{"formula": "CsAlH2", "sg": "Cmcm", "xc": "PET-OMat-S+D3(BJ) (machine-learned potential)", "remark": "without LO-TO splitting", "highest-frequency Γ mode without LO–TO splitting [1/cm]": 1594}
{"formula": "SrAu2SiSe4", "sg": "I222, no. 23", "xc": "DFT (PBEsol)", "remark": "without LO-TO splitting", "highest-frequency Γ mode without LO–TO splitting [1/cm]": 403}
{"formula": "Li2TlMnBr6", "sg": "P-1", "xc": "PET-OMat-S (machine-learned potential)", "remark": "without LO-TO splitting", "highest-frequency Γ mode without LO–TO splitting [1/cm]": 288}
{"formula": "RuOsTe4", "sg": "P2/m, no. 10", "xc": "DFT (PBEsol)", "remark": "without LO-TO splitting", "highest-frequency Γ mode without LO–TO splitting [1/cm]": 235}
{"formula": "MgCoZn12", "sg": "C2/m", "xc": "DFT (PBEsol)", "remark": "without LO-TO splitting", "highest-frequency Γ mode without LO–TO splitting [1/cm]": 311}
{"formula": "HfAgGe2", "sg": "P4/nmm, no. 129", "xc": "DFT (PBEsol)", "remark": "without LO-TO splitting", "highest-frequency Γ mode without LO–TO splitting [1/cm]": 213}
{"formula": "Hf2ZrIn3", "sg": "Cmmm, no. 65", "xc": "DFT (PBEsol)", "remark": "without LO-TO splitting", "highest-frequency Γ mode without LO–TO splitting [1/cm]": 197}
{"formula": "PtAu8", "sg": "I4/mmm, no. 139", "xc": "DFT (PBEsol)", "remark": "without LO-TO splitting", "highest-frequency Γ mode without LO–TO splitting [1/cm]": 140}
{"formula": "BaCuBiAs", "sg": "P4/nmm, no. 129", "xc": "SevenNet-0 (machine-learned potential)", "remark": "without LO-TO splitting", "highest-frequency Γ mode without LO–TO splitting [1/cm]": 157}
{"formula": "TiVO4", "sg": "C2/m, no. 12", "xc": "DFT (PBEsol)", "remark": "without LO-TO splitting", "highest-frequency Γ mode without LO–TO splitting [1/cm]": 820}
{"formula": "AgCuF6", "sg": "R-3, no. 148", "xc": "SevenNet-0+D3(BJ) (machine-learned potential)", "remark": "without LO-TO splitting", "highest-frequency Γ mode without LO–TO splitting [1/cm]": 397}
{"formula": "Ta4W4Mo3", "sg": "C2/m, no. 12", "xc": "DFT (PBEsol)", "remark": "without LO-TO splitting", "highest-frequency Γ mode without LO–TO splitting [1/cm]": 234}
{"formula": "Ti2Ni3Si4", "sg": "P-3m1, no. 164", "xc": "DFT (PBEsol)", "remark": "without LO-TO splitting", "highest-frequency Γ mode without LO–TO splitting [1/cm]": 366}
{"formula": "Ti2V2Ir", "sg": "I4/mmm, no. 139", "xc": "PET-OMAD-S (machine-learned potential)", "remark": "without LO-TO splitting", "highest-frequency Γ mode without LO–TO splitting [1/cm]": 312}
{"formula": "Pt2Cu3Al2", "sg": "R3m, no. 160", "xc": "PET-OMAD-S (machine-learned potential)", "remark": "without LO-TO splitting", "highest-frequency Γ mode without LO–TO splitting [1/cm]": 342}
{"formula": "Pd2CuAl3", "sg": "P4/mmm", "xc": "DFT (PBEsol)", "remark": "without LO-TO splitting", "highest-frequency Γ mode without LO–TO splitting [1/cm]": 325}